Calculated properties

## Cu2InAlO4 (010) (C2/m, No. 12), 6.2 Å film
DFT (PBE) results
surface energy: 0.7 J/m2